DFT results

According to r2SCAN meta-GGA, CdHgZnTe3 [Cm] has a CBM effective mass of 0.06 m_e.

According to PBEsol+D3, orthorhombic Ag1 H2 I4 Rb1 [#23] has a CBM effective mass of 0.30 m_e.

At the TASK level, tetragonal Br5 In2 K3 [#139] shows a CBM effective mass of 0.42 m_e.

At the DFT-LDA level, rhombohedral N2 Si1 Zn1 [#166] shows a CBM effective mass of 0.42 m_e.

At the optB88-vdW level, orthorhombic La2 S2 Se1 [#71] shows a CBM effective mass of 0.71 m_e.

At the HISS level, monoclinic Cu2 Hg1 Se1 Sn1 Te3 [#8] (remark: doubtful) shows a CBM effective mass of 0.08 m_e.

According to optB88-vdW, rhombohedral In1 N2 Sc1 [#166] has a CBM effective mass of 0.40 m_e.

At the PBEsol+D3 level, cubic Cs1 K1 Rb1 Sb1 [#216] shows a CBM effective mass of 0.14 m_e.

At the vdW-DF level, rhombohedral In1 La1 S2 [#166] (remark: doubtful: the gap is so narrow that the bands may be inverted) shows a CBM effective mass of 0.27 m_e.

At the r2SCAN meta-GGA level, Zn3Ga3Si2TaO14 [P321] shows a CBM effective mass of 0.35 m_e.

According to r2SCAN meta-GGA, rhombohedral Hf1 S7 Se1 Sn3 [#160] has a CBM effective mass of 0.42 m_e.

According to GGA-PBEsol, rhombohedral P2 Rb4 Zn1 [#166] has a CBM effective mass of 0.26 m_e.

According to r2SCAN+D3(BJ)-ATM+SOC, monoclinic Cs1 F6 Ge2 Na1 [#6] has a CBM effective mass of 0.98 m_e.

At the PBEsol+D3(BJ) level, tetragonal Li5 P1 S1 [#123] shows a CBM effective mass of 0.52 m_e.

According to TASK, trigonal Ag1 Cl6 K1 Sn1 [#149] has a CBM effective mass of 2.33 m_e.

At the HSE06 hybrid DFT level, hexagonal K1 Sc1 Te2 [#194] shows a CBM effective mass of 0.59 m_e.